compound & symmetry & theory & remark & result \\
\hline
Na2Pa2PuSe6 & No. 12 & HSE06 hybrid DFT & - & computed smallest direct band-gap energy E_g,dir 0.42 eV \\
SrAl2As2 & No. 194 & HSE06 hybrid DFT & - & computed smallest direct band-gap energy E_g,dir 1.36 eV; computed band gap including spin-orbit coupling 0.67 eV \\
Na3CoF7 & No. 8 & HSE06 hybrid DFT & - & computed smallest direct band-gap energy E_g,dir 2.08 eV \\
BaTmFe4O7 & No. 4 & r2SCAN+U & 4f levels left out & computed smallest direct band-gap energy E_g,dir 1.78 eV \\